DFT results

1. AtI3 (space group Cmc2_1): DD-r²SCANH calculated min. direct gap 0.987 eV